First-principles data

With DFT (PBEsol), we obtain for MgLi3 [P63/mmc, No. 194] a volume of 19.8 Å3/atom.